Calculated properties

KHg2ScCl8 [P-1] | r2SCAN+rVV10 | quadrupole coupling size (Hg): 416 MHz | highest NQR line (Hg): 212 MHz
monoclinic Fe2Ni8Ge (iron nickel germanide) [C2/m] | r2SCAN + spin-orbit coupling | orbital moments (spins along b, Fe): 0.053 μB | orbital moments (spins along [−0.43 0 1], Fe): 0.054 μB
orthorhombic intermetallic Nb6MoIr [Amm2] | DFT-r2SCAN | field gradient Vzz (Ir): 3.81 ×10²¹ V/m² | field gradient's asymmetry (Ir): 0.65
MnPt5Sb [P4/mmm] | r2SCAN + spin-orbit coupling | orbital moments (spins along c, Mn): 0.032 μB | orbital moments (spins along c, Sb): 0.000 μB | orbital moments (spins along [110], Mn): 0.023 μB | orbital moments (spins along [110], Sb): -0.004 μB
orthorhombic MnCuAs (manganese copper arsenide) [Pnma] | r2SCAN + spin-orbit coupling | orbital moments (spins along b, Mn): 0.011 μB | orbital moments (spins along a, Mn): 0.013 μB
Cs3Ca(AsO4)2 [C2/m] | r2SCAN shifted to the HSE06 gap | direct absorption at 589 nm: 2.0 per μm
orthorhombic ZnTaNbO6 (zinc tantalum niobium oxide) [P21212] | DFT-r2SCAN | rms displacement at 298 K (Nb, a): 0.058 Å | rms displacement at 298 K (Nb, b): 0.060 Å | rms displacement at 298 K (Nb, c): 0.061 Å | rms displacement at 298 K (O, a): 0.074 Å | rms displacement at 298 K (O, b): 0.077 Å | rms displacement at 298 K (O, c): 0.077 Å
In4Se3S [P63mc] | r2SCAN + spin-orbit coupling (remark: The undoped crystal's own electrons and holes change the coefficient by 10 μV/K or more up to 10¹⁸ per cm³ at 900 K, and the second set's often at heavier doping and lower temperature too. Those values hang on the gap, and on giving electrons and holes the same relaxation time. r2SCAN usually makes a gap too narrow. HSE06 gives these bands a gap of 1.25 eV) | undoped Seebeck coefficient (900 K): -228 μV/K
Na3MgIr2O6 [C2/m] | r2SCAN shifted to the HSE06 gap | refractive index at 589 nm: 2.27
monoclinic intermetallic Ba2Sr3Ag2 [C2/m] | DFT-r2SCAN | mean Bader basin volume (Ba): 44.1 Å³ | mean Bader basin volume (Sr): 37.4 Å³ | mean Bader basin volume (Ag): 55.0 Å³
BaSrGa [I4mm] | r2SCAN+rVV10 | quadrupole coupling size (Sr): 27.5 MHz | highest NQR line (Sr): 4.59 MHz | field gradient Vzz (Ga): -2.49 ×10²¹ V/m² | field gradient's asymmetry (Ga): 0.00 | quadrupole coupling size (Ga): 10.3 MHz | highest NQR line (Ga): 5.14 MHz
tetragonal intermetallic LaCu2Au4 [I4/mmm] | DFT-r2SCAN | quadrupole coupling size (Au): 250 MHz | highest NQR line (Au): 127 MHz
monoclinic intermetallic Ba8PtAg2Au [P2/m] | DFT-r2SCAN | field gradient Vzz (Pt): 3.14 ×10²¹ V/m² | field gradient's asymmetry (Pt): 0.43 | field gradient Vzz (Au): 3.47 ×10²¹ V/m² | field gradient's asymmetry (Au): 0.92
orthorhombic intermetallic Mn2Pd5Zn [Pbam] | r2SCAN + spin-orbit coupling | magnetic anisotropy constant: 0.034 MJ/m³ | magnetic anisotropy energy: 0.012 meV per magnetic atom
VN in contact with Ge (110) | DFT-r2SCAN | interface energy: 1.63 J/m²
vertical Bi2Se3/InSe heterostructure of monolayers | HSE06 with a spin-orbit shift | calculated lower sheet's gap: 2.388 eV | calculated upper sheet's gap: 0.792 eV
MnVP2O7 [C2], at 300 K | r2SCAN+U | four phonon percent of heat carrying phonons scattering: 34
Ba2GeTe2F2 [P-4m2] | DFT-r2SCAN | powder d: 0.63 pm/V | largest d with pump and harmonic polarised alike: 0.86 pm/V | Miller ratio: 0.004 pm/V
tetragonal Sr2GaTaO6 (strontium gallium tantalum oxide) [I4/m], Mg_Ga, in the growth regime where the defect forms most readily | r2SCAN with HSE06 band edges | formation energy with Fermi level in mid gap: -0.75 eV
La4Ir2Pt [I-42d] | DFT-r2SCAN | quadrupole coupling size (Ir): 608 MHz | highest NQR line (Ir): 307 MHz | field gradient Vzz (Pt): -27.3 ×10²¹ V/m² | field gradient's asymmetry (Pt): 0.00
ZnNiP4O12 [C2/c], at 600 K | r2SCAN+U | four phonon percent of heat carrying phonons scattering: 21 | tunnelling percent of conductivity: 41
KCuHgS2 [P2/c] | r2SCAN+rVV10 | field gradient Vzz (Hg): 14.3 ×10²¹ V/m² | field gradient's asymmetry (Hg): 0.93 | quadrupole coupling size (Hg): 134 MHz | highest NQR line (Hg): 76.1 MHz
Pnnm CaBr2(010) on Fm-3m PbTe(100) | r2SCAN+rVV10 with HSE06 band edges (remark: this method missed its lab check) | conduction offset (film less substrate): 2.41 eV
Ce2I3Br2 [C2/m] | r2SCAN+U | field gradient Vzz (Br): -7.51 ×10²¹ V/m² | field gradient's asymmetry (Br): 0.70 | quadrupole coupling size (Br): 56.1 MHz | highest NQR line (Br): 30.2 MHz
orthorhombic intermetallic Zr2RuPt5 [Pbam] | DFT-r2SCAN | quadrupole coupling size (Ru): 38.3 MHz | highest NQR line (Ru): 11.5 MHz
cubic B12H12K2 [Fm-3], T = 600 K | DFT-r2SCAN | median free path (heat carriers): 2.6 nm | median lifetime (heat carriers): 0.94 ps
MnFe6Co5 [Cmmm] | r2SCAN + spin-orbit coupling | orbital moments (spins along c, Mn): 0.016 μB | orbital moments (spins along a, Mn): 0.016 μB
tetragonal CuN3 (copper nitride) [I41/a], at the r²SCAN equilibrium geometry | G0W0 from r2SCAN, plus r2SCAN's shift by spin-orbit coupling | calculated band gap: 2.78 eV [experiment: band gap 4.17 eV]
tetragonal intermetallic Y2FeAl8 [P4/mmm] | DFT-r2SCAN | Neel temperature: 571 K | fastest magnon speed: 180 km/s
hexagonal Al5C3N [P63mc] | DFT-r2SCAN | electron Frohlich coupling: 0.670 | electron polaron binding: 59 meV | electron polaron mass: 0.44 m_e
TaFeRh2 [P4/mmm] | r2SCAN + spin-orbit coupling | orbital moments (spins along c, Rh): 0.008 μB | orbital moments (spins along a, Fe): 0.050 μB | orbital moments (spins along a, Rh): 0.011 μB
tetragonal Co2IrPtTi2Zn2 [P-4m2] | r2SCAN + spin-orbit coupling | orbital moments (spins along c, Ir): 0.019 μB | orbital moments (spins along c, Pt): 0.010 μB | orbital moments (spins along [110], Ir): 0.018 μB | orbital moments (spins along [110], Pt): 0.010 μB